Calculated properties

reaction Ru(chd)(CO)3* + O* → Ru(CO)3* + cyclo[CH(O)CH2CH2CHCHCH]* on Ru(10-15), chd: 1,3-cyclohexadiene | r2SCAN+rVV10//rev-vdW-DF2 (remark: this method puts whole depositions too far uphill) | surface reaction energy ΔE, each adsorbate in its own cell: -0.37 eV
reaction Al(CH3)2* → Al(CH3)* + CH3* on Al/Ni-terminated NiAl(110) precovered with 6.4 CH per nm², simulation cell of 0.94 nm² in the surface plane | RPBE//rev-vdW-DF2 (remark: this method puts whole depositions too far uphill; the layer rearranges into a lower form than its reference; the layer has a lower arrangement that the search missed) | surface reaction energy ΔE, each adsorbate in its own cell: 0.27 eV
the reaction Mo(CO)3* → Mo(CO)2* + CO* on Mo(110) | r2SCAN+rVV10//rev-vdW-DF2 (remark: this method puts whole depositions too far uphill) | surface reaction energy ΔE, each adsorbate in its own cell: 0.37 eV
the reaction SiH3F* → SiH2F* + H* on Si-terminated C49-TiSi2(021) (axes a < c < b) | rev-vdW-DF2 (remark: not checked against measurements) | surface reaction energy ΔE, each adsorbate in its own cell: -0.93 eV
splitting of chemisorbed MoOCl₂ into adsorbed MoCl₂ and an oxygen adatom on Si-terminated Mo₅Si₃(110) | rev-vdW-DF2 (remark: this method puts whole depositions too far uphill) | surface reaction energy ΔE, each adsorbate in its own cell: -0.67 eV
amorphous SiO2 with 4.1 OH per nm², reaction O-H* + Ru(EtCp)2 → O-Ru(EtCp)* + EtCpH (Ru(EtCp)2 = bis(ethylcyclopentadienyl)ruthenium) at a full inhibitor layer of benzotriazole (bound by benzotriazole + OH* → C6H4N3* + H2O; 2.1 per nm²), 1.45 nm² cell | rev-vdW-DF2//r2SCAN+rVV10 (remark: not checked against measurements; one patch of a glass that a learned potential made; the slab has a lower form) | ΔE_r for forming the adsorbed products from the non-interacting reactants: 0.67 eV
*NH₃ + *O → *NH₂ + *OH on the mixed Al/Sc-terminated Al₃Sc(111) surface | rev-vdW-DF2 (remark: not checked against measurements) | surface reaction energy ΔE, each adsorbate in its own cell: 0.68 eV
organosilicate glass (SiCOH) with two methyl groups to three Si (modelled as Si27C18O45H54), reaction Si-O + NH3 → Si-NH2 + H-O of one molecule with one Si-O bond, at one 1.61 Å bond picked as typical, with the attacked Si bonded to 4 O, and the leaving O to 2 Si at an angle of 145° to the bond | r2SCAN on r2SCAN+rVV10 geometries (remark: the same calculation in r2SCAN+rVV10 missed its lab check on reaction energies; the glass is a bond-switching model) | Δ_rE relative to the infinitely separated molecule and glass, negative if exoergic: 0.85 eV
splitting of chemisorbed SiH₂I₂ into adsorbed SiHI₂ and a hydrogen adatom on Si-terminated NiSi₂(111) | rev-vdW-DF2 (remark: not checked against measurements) | surface reaction energy ΔE, each adsorbate in its own cell: -0.88 eV
Si(100)-(2×1), with one Cl on each dimer atom, etch step (*Ge)SiCl3 + HCl(g) → *GeH + SiCl4(g) (HCl breaking the last Si-Ge back bond; once the site has reacted with 2 Cl2; Ge in place of two of the site's Si neighbours), 1.18 nm² cell | r2SCAN+rVV10 (remark: not checked against measurements; includes the strain of a crowded layer; other bonds change too) | net reaction energy including product desorption, relative to the separated reactants: -2.71 eV | reaction energy to the adsorbed products, referenced to the separated reactants, excluding desorption: -3.06 eV | desorption energy of the product molecule: 0.35 eV
decomposition of chemisorbed or physisorbed CH₂CC to surface-bound CHCC and H on Co/Si-terminated CoSi(100) | rev-vdW-DF2 (remark: not checked against measurements) | surface reaction energy ΔE, each adsorbate in its own cell: 0.18 eV
amorphous TiO₂ with 4.1×10¹⁴ OH/cm², reaction O-[C4H12NSi]* + Hf(NMe2)4 → O-Hf(NMe2)3* + [C4H12NSi]NMe2* (Hf(NMe2)4 = tetrakis(dimethylamido)hafnium) at a full inhibitor layer of bis(dimethylamino)dimethylsilane (bound by SiMe2(NMe2)2 + H* → SiC4H12N* + C2H7N; 2.0 per nm²), less one molecule per cell,, lateral cell area: 1.46 nm² | r2SCAN+rVV10 (remark: not checked against measurements; one patch of a glass that a learned potential made) | ΔE_r for forming the adsorbed products from the non-interacting reactants: -1.33 eV
SiCl₃N(CH₃)₂* dissociation to SiCl₂N(CH₃)₂* + Cl* over the hexagonal MoSi₂(101̄1) surface with Si termination | RPBE//rev-vdW-DF2 (remark: not checked against measurements) | surface reaction energy ΔE, each adsorbate in its own cell: -0.41 eV
the reaction AlHBr* → AlBr* + H* on Al-terminated γ-TiAl(110) | optB88-vdW//rev-vdW-DF2 (remark: this method puts whole depositions too far uphill) | surface reaction energy ΔE, each adsorbate in its own cell: -0.47 eV
formation of Mo(NH)(CO)₄* and H* from Mo(NH₂)(CO)₄* on the Mo/N-terminated β-Mo₂N(001) slab | RPBE//rev-vdW-DF2 (remark: this method puts whole depositions too far uphill) | surface reaction energy ΔE, each adsorbate in its own cell: 0.18 eV
the reaction Co(acac)2* + O* → Co(CH3C(O)CHC(CH2)O)(acac)* + OH* on Co(0001), acac: acetylacetonate | optB88-vdW//rev-vdW-DF2 (remark: this method puts whole depositions too far uphill) | surface reaction energy ΔE, each adsorbate in its own cell: 0.00 eV